CaBe3O4 [P-62c]; a search for other structures (HSE06, from learned potentials' guesses); energy above this phase of the most stable alternative polymorph from a structure search: -6 meV per atom